When an O atom (bonded to 3 In and 1 Zn; 3.32 Å from the defect) at an O vacancy holding one H (charge +1; as H on metal; the missing O was bonded to 1 In and 3 Zn; nearest metals Zn at 1.9 Å, Zn at 2.0 Å, Zn at 2.2 Å, In at 2.4 Å and Zn at 3.0 Å) in a-In-Zn-O (cation ratio In:Zn = 1:1) is calculated with LAK on r2SCAN geometries (remark: such values missed their lab check; a learned potential made the glass), the C_Q(¹⁷O) is -1.90 MHz.
We ran r2SCAN+rVV10 on the TiI4/TiN(100) adsorption system with a bare substrate (molecular adsorption, coverage 0.86 nm⁻²) and found that its adsorbate charge state from Bader charge analysis (net charge, electron gain negative) is -0.90 e, its change in work function on adsorption (ΔΦ) is 1.59 eV and its absolute net spin population of the adsorbate from Hirshfeld analysis is 0.93 μ_B.
When interstitial H in MgO in Fm-3m (charge +1, no free-carrier scattering) is calculated with PBEsol (partly with r2SCAN force constants) + T-matrix and Boltzmann transport (remark: the same calculation in r2SCAN missed its lab check on dopants that give free carriers; the defect's scattering is probably a little low), the phononic thermal conductivity at 300 K with 1 × 10¹⁷ defects per cubic centimeter is 54.2 W/mK, the κL at 300 K with 1 × 10¹⁸ defects/cm³ is 54.0 W/mK, the lattice thermal conductivity at 300 K for a defect concentration of 1 × 10¹⁹ cm⁻³ is 52.5 W/mK, the κ_latt(300 K) at a defect concentration of 1×10²⁰ cm⁻³ is 42.5 W/mK and the lattice thermal conductivity at 300 K for a defect concentration of 1 × 10²¹ cm⁻³ is 20.9 W/mK.
We ran ωB97M-V/SMD//B3LYP-D4 on the cleavage of the Ge–O bond by HCl in water for the Ge(OH)3-OSiH3 cluster model of oxidized SiGe (extra explicit H2O: 3, etchant: 1 mol/L, preassociated, mechanism: associative) (remark: this method missed its lab check) and found that its ΔG‡(25 °C, largest rise from reactants or any earlier minimum) is 30.3 kJ/mol and its log10 of the pseudo-first-order Eyring rate constant per bond in s⁻¹ at 25 °C and 1 mol/L preassociated etchant is 7.5.